Simulation summary

| Crystal | Space group | Method | Result |
|---|---|---|---|
| hexalithium disilicate (Li<sub>6</sub>Si<sub>2</sub>O<sub>7</sub>) | P-42<sub>1</sub>m | r²SCAN | rms thermal displacement of Li atoms parallel to c at 298 K 0.126 Å; root mean square atomic displacement (Li, ⊥ c, 298 K) 0.108 Å; rms thermal displacement of Si atoms parallel to c at 298 K 0.066 Å; root mean square atomic displacement (Si, ⊥ c, 298 K) 0.065 Å; rms thermal displacement of O atoms parallel to c at 298 K 0.089 Å; root mean square atomic displacement (O, ⊥ c, 298 K) 0.096 Å |
| Cu<sub>2</sub>S<sub>3</sub>Sr<sub>2</sub> | C2/m | r²SCAN | u<sub>rms</sub>(Sr) along a at 298 K 0.107 Å; rms vibrational amplitude of Sr in the b direction at 298 K 0.092 Å; rms thermal displacement of Sr atoms parallel to c at 298 K 0.101 Å; u<sub>rms</sub>(Cu) along a at 298 K 0.130 Å; rms vibrational amplitude of Cu in the b direction at 298 K 0.107 Å; rms thermal displacement of Cu atoms parallel to c at 298 K 0.132 Å |
| C10H18N2O6Zn2 | P21/c | r2SCAN+rVV10 | u<sub>rms</sub>(N) along a at 298 K 0.115 Å; rms vibrational amplitude of N in the b direction at 298 K 0.103 Å; rms thermal displacement of N atoms parallel to c at 298 K 0.113 Å; u<sub>rms</sub>(H) along a at 298 K 0.178 Å; rms vibrational amplitude of H in the b direction at 298 K 0.176 Å; rms thermal displacement of H atoms parallel to c at 298 K 0.187 Å |
| Al<sub>2</sub>GeO<sub>6</sub>Sr | C2/c | r²SCAN | u<sub>rms</sub>(Ge) along a at 298 K 0.091 Å; rms vibrational amplitude of Ge in the b direction at 298 K 0.083 Å; rms thermal displacement of Ge atoms parallel to c at 298 K 0.077 Å; u<sub>rms</sub>(O) along a at 298 K 0.107 Å; rms vibrational amplitude of O in the b direction at 298 K 0.113 Å; rms thermal displacement of O atoms parallel to c at 298 K 0.094 Å |
| Ca<sub>2</sub>O<sub>3</sub>Zn | Cmc2<sub>1</sub> | r²SCAN | u<sub>rms</sub>(O) along a at 298 K 0.094 Å; rms vibrational amplitude of O in the b direction at 298 K 0.095 Å; rms thermal displacement of O atoms parallel to c at 298 K 0.087 Å |
| CuF<sub>4</sub>Zn | C2/c | r²SCAN | u<sub>rms</sub>(F) along a at 298 K 0.110 Å; rms vibrational amplitude of F in the b direction at 298 K 0.123 Å; rms thermal displacement of F atoms parallel to c at 298 K 0.110 Å |
| perovskite O<sub>3</sub>SmV | - | r2SCAN+U | u<sub>rms</sub>(O) along a at 298 K 0.073 Å; rms vibrational amplitude of O in the b direction at 298 K 0.074 Å; rms thermal displacement of O atoms parallel to c at 298 K 0.075 Å |
| Tb(SO<sub>4</sub>)F·H<sub>2</sub>O | P2<sub>1</sub>/c | r²SCAN | u<sub>rms</sub>(S) along a at 298 K 0.073 Å; rms vibrational amplitude of S in the b direction at 298 K 0.073 Å; rms thermal displacement of S atoms parallel to c at 298 K 0.075 Å; u<sub>rms</sub>(O) along a at 298 K 0.106 Å; rms vibrational amplitude of O in the b direction at 298 K 0.099 Å; rms thermal displacement of O atoms parallel to c at 298 K 0.107 Å |
| hexagonal niobium diboride | - | r²SCAN | rms thermal displacement of Nb atoms parallel to c at 298 K 0.056 Å; root mean square atomic displacement (Nb, ⊥ c, 298 K) 0.048 Å; rms thermal displacement of B atoms parallel to c at 298 K 0.065 Å; root mean square atomic displacement (B, ⊥ c, 298 K) 0.057 Å |
| Li4SrCaSi2O8 | Pbcm | r²SCAN | u<sub>rms</sub>(O) along a at 298 K 0.079 Å; rms vibrational amplitude of O in the b direction at 298 K 0.083 Å; rms thermal displacement of O atoms parallel to c at 298 K 0.084 Å |
| double perovskite HoNbO<sub>6</sub>Sr<sub>2</sub> | - | r²SCAN | u<sub>rms</sub>(Nb) along a at 298 K 0.058 Å; rms vibrational amplitude of Nb in the b direction at 298 K 0.058 Å; rms thermal displacement of Nb atoms parallel to c at 298 K 0.058 Å; u<sub>rms</sub>(O) along a at 298 K 0.089 Å; rms vibrational amplitude of O in the b direction at 298 K 0.093 Å; rms thermal displacement of O atoms parallel to c at 298 K 0.091 Å |
| BaF<sub>6</sub>Te | Fdd2 | r²SCAN | u<sub>rms</sub>(F) along a at 298 K 0.179 Å; rms vibrational amplitude of F in the b direction at 298 K 0.190 Å; rms thermal displacement of F atoms parallel to c at 298 K 0.162 Å |
| O<sub>9</sub>P<sub>2</sub>SrV<sub>2</sub> | Pnma | r2SCAN+U | u<sub>rms</sub>(Sr) along a at 298 K 0.085 Å; rms vibrational amplitude of Sr in the b direction at 298 K 0.078 Å; rms thermal displacement of Sr atoms parallel to c at 298 K 0.125 Å; u<sub>rms</sub>(V) along a at 298 K 0.066 Å; rms vibrational amplitude of V in the b direction at 298 K 0.063 Å; rms thermal displacement of V atoms parallel to c at 298 K 0.076 Å |
| TmAl3(BO3)4 | R32 | r²SCAN | rms thermal displacement of Tm atoms parallel to c at 298 K 0.069 Å; root mean square atomic displacement (Tm, ⊥ c, 298 K) 0.072 Å; rms thermal displacement of Al atoms parallel to c at 298 K 0.061 Å; root mean square atomic displacement (Al, ⊥ c, 298 K) 0.057 Å; rms thermal displacement of B atoms parallel to c at 298 K 0.070 Å; root mean square atomic displacement (B, ⊥ c, 298 K) 0.059 Å |
| FeAsSe | P21/c | r²SCAN | u<sub>rms</sub>(Fe) along a at 298 K 0.054 Å; rms vibrational amplitude of Fe in the b direction at 298 K 0.053 Å; rms thermal displacement of Fe atoms parallel to c at 298 K 0.053 Å; u<sub>rms</sub>(As) along a at 298 K 0.062 Å; rms vibrational amplitude of As in the b direction at 298 K 0.060 Å; rms thermal displacement of As atoms parallel to c at 298 K 0.063 Å |
| monoclinic erbium oxide hydroxide | - | r²SCAN | u<sub>rms</sub>(Er) along a at 298 K 0.066 Å; rms vibrational amplitude of Er in the b direction at 298 K 0.060 Å; rms thermal displacement of Er atoms parallel to c at 298 K 0.062 Å; u<sub>rms</sub>(O) along a at 298 K 0.076 Å; rms vibrational amplitude of O in the b direction at 298 K 0.088 Å; rms thermal displacement of O atoms parallel to c at 298 K 0.078 Å |